{"compound": "Zr3Ga4", "space_group": "Cmcm", "method": "r²SCAN", "number of 4d electrons per zirconium atom in filled states": 3.0, "occupied Zr 4d band center relative to the Fermi level [eV]": -1.58, "number of 4s electrons per gallium atom in filled states": 1.0, "occupied Ga 4s band center relative to the Fermi level [eV]": -6.92, "number of 4p electrons per gallium atom in filled states": 2.3, "occupied Ga 4p band center relative to the Fermi level [eV]": -2.93}